* hexagonal Mg₃Pd in P6₃cm, neutral Mg_Pd defect, 24-atom host supercell: r²SCAN average outward breathing displacement of the defect's nearest neighbours 0.074 Å, maximum displacement of a host atom from its unrelaxed position 0.155 Å
* LaRuPd2Al4 in R-3m, neutral Al-on-La antisite, 32-atom cell: r²SCAN average outward breathing displacement of the defect's nearest neighbours -0.116 Å, maximum displacement of a host atom from its unrelaxed position 0.122 Å
* TiWCo8Al2 in P3m1, neutral Ti-on-Co antisite (site 2 of 4), 36-atom cell: r²SCAN average outward breathing displacement of the defect's nearest neighbours 0.037 Å, maximum displacement of a host atom from its unrelaxed position 0.076 Å
* monoclinic K₂AuAsS₄ in P2₁/m, neutral S_Au defect, 32-atom host supercell: r²SCAN average outward breathing displacement of the defect's nearest neighbours 0.014 Å, maximum displacement of a host atom from its unrelaxed position 0.295 Å